Computed values

α-cristobalite SiO2(101) with a single-silanol density of 4.9 nm⁻², band of the O-H stretch of hydrogen-bonded OH bonded to Si (2 modes per cell) at the reacting site before the step Hf-O-H* + AlMe3 → Hf-O-AlMe2* + CH4 (earlier: HfCl4 binds at O-H and loses Cl as HCl, then H2O replaces the grafted group's Cl with OH, releasing HCl (three times)), 1.6 nm² cell
functional: rev-vdW-DF2
remark: not checked against measurements
per-cell infrared absorption intensity for light polarized normal to the surface: 440 km/mol

Si(100)-(2×1):H with one H bonded to each Si of every dimer, band of the bend of BH bonded to B and Si (the higher in wavenumber of 2 such; one mode per cell) at the reacting site after the step Si-H* + B2H6 → Si-B2H5* + H2, 1.2 nm² cell
functional: DFT (PBEsol)
remark: not checked against measurements; the product may have lower forms
per-cell infrared absorption intensity for light polarized normal to the surface: 8.1 km/mol

bare Mo(110), band of the antisymmetric Mo-O stretch of O bonded to three Mo (the lower in wavenumber of 2 such; one mode per cell) at the reacting site after the step OH* → O* + H* (earlier: OH is adsorbed alone), 1.1 nm² cell
functional: r²SCAN+rVV10
remark: not checked against measurements; the product may have lower forms
per-cell infrared absorption intensity for light polarized normal to the surface: 0.0 km/mol

hydroxylated monoclinic HfO2(-111), with 2.3 terminal OH and 2.3 bridging OH per nm², band of the symmetric Hf-O stretch of OH bonded to two Hf (mixed with the bend of OH bonded to two Hf; one mode per cell) at the reacting site after the step OH* + MeSO3H → O3SMe* + H2O, 1.3 nm² cell
functional: DFT (PBEsol)
remark: not checked against measurements; the product may have lower forms; less sure, as it couples to atoms that were held; rough, from few k-points
IR band intensity per simulation cell (sum over both field directions parallel to the surface): 37 km/mol

bare (111)-oriented Ir, band of the rock of CH3 bonded to Al and Ir (the lower in wavenumber of 2 such; one mode per cell) at the reacting site before the step Cl* + AlMe2* → AlMe2Cl (earlier: AlMe2Cl monomer dissociates at its bond to Cl), 1.0 nm² cell
functional: rev-vdW-DF2
remark: not checked against measurements
per-cell infrared absorption intensity for light polarized normal to the surface: 8.8 km/mol

unpassivated Ge(100) reconstructed into asymmetric dimers with p(2×2) periodicity, band of the skeletal bend at Ge bonded to three Ge and N (mixed with the motion of the slab's own bonds; torsion of CH3 bonded to N; one mode per cell) at the reacting site after the step SiMe3(NMe2) → SiMe3* + NMe2*, 1.3 nm² cell
functional: DFT (PBEsol)
remark: not checked against measurements; the product may have lower forms
per-cell infrared absorption intensity for light polarized normal to the surface: 0.0 km/mol

clean TiN(100) slab, band of the symmetric C-H stretch of CH3 bonded to Si (3 modes per cell) at the reacting site after the step SiMe3Cl → SiMe3* + Cl*, 1.2 nm² cell
functional: rev-vdW-DF2
remark: not checked against measurements; the product may have lower forms
per-cell infrared absorption intensity for light polarized normal to the surface: 0.3 km/mol

(OH + H)/AlN(10-10) at full coverage (one OH atop each surface Al, one H atop each surface N), band of the Al-O stretch of O bonded to Al and Hf (mixed with the Hf-O stretch of O bonded to Al and Hf; one mode per cell) at the reacting site after the step O-H* + HfCl4 → O-HfCl3* + HCl, 0.9 nm² cell
functional: r²SCAN+rVV10
remark: not checked against measurements; the product may have lower forms
per-cell infrared absorption intensity for light polarized normal to the surface: 170 km/mol

β-Si3N4(0001) with 6.0 NH2/nm² and 6.0 NH/nm², band of the less bonded N-H stretch of hydrogen-bonded NH2 bonded to Hf and Si (one mode per cell) at the reacting site after the step N-H* + HfCl4 → N-HfCl3* + HCl, 1.5 nm² cell
functional: r²SCAN+rVV10
remark: not checked against measurements; the product may have lower forms
per-cell infrared absorption intensity for light polarized normal to the surface: 0.8 km/mol

bare Ru(0001), band of the symmetric N-H stretch of NH2 bonded to two Ru (one mode per cell) at the reacting site before the step NH2* → NH* + H* (earlier: NH2 is adsorbed alone), 1.0 nm² cell
functional: rev-vdW-DF2
remark: not checked against measurements
per-cell infrared absorption intensity for light polarized normal to the surface: 1.3 km/mol

clean α-Al2O3(0001) surface, band of the antisymmetric C-H stretch of CH3 bonded to N (mixed with the antisymmetric C-H stretch of CH3 bonded to Si; the higher in wavenumber of 2 such; 2 modes per cell) at the reacting site after the step SiMe2(NMe2)2 → SiMe2(NMe2)* + NMe2*, 1.4 nm² cell
functional: DFT (PBEsol)
remark: not checked against measurements; other bonds also changed, which the equation doesn't show; the product may have lower forms
per-cell infrared absorption intensity for light polarized normal to the surface: 0.2 km/mol

(NH2 + H)/GaN(10-10) at full coverage (one NH2 atop each surface Ga, one H atop each surface N), band of the Ga-N stretch of NH bonded to Ga and Si (mixed with the Si-N stretch of NH bonded to Ga and Si; one mode per cell) at the reacting site after the step N-H* + SiMe3(NMe2) → N-SiMe3* + HNMe2, 1.0 nm² cell
functional: DFT (PBEsol)
remark: not checked against measurements; another conformer than in r2SCAN+rVV10; the product may have lower forms
per-cell infrared absorption intensity for light polarized normal to the surface: 0.1 km/mol

amorphous InGaZnO4 with 6.9 OH per nm², band of the torsion of OH bonded to Mo (mixed with the bend of OH bonded to Mo; one mode per cell) at the reacting site after the step O-MoO2Cl* + H2O → O-MoO2(OH)* + HCl (earlier: MoO2Cl2 binds at O-H and loses Cl as HCl), 1.2 nm² cell
functional: rev-vdW-DF2
remark: not checked against measurements; one small patch, and a learned potential made the glass; the product may have lower forms
per-cell infrared absorption intensity for light polarized normal to the surface: 25 km/mol

clean Si0.75Ge0.25(001)-2×1, band of the rock of SiH2 bonded to two Si (mixed with the motion of the slab's own bonds; torsion of SiH2 bonded to Si; the lower in wavenumber of 2 such; one mode per cell) at the reacting site after the step Si2H6(g) → Si2H5* + H* (at the two atoms of one dimer (bare Si and bare Si)), 2.4 nm² cell
functional: rev-vdW-DF2
remark: not checked against measurements; the product may have lower forms; less sure, as it couples to atoms that were held
per-cell infrared absorption intensity for light polarized normal to the surface: 0.8 km/mol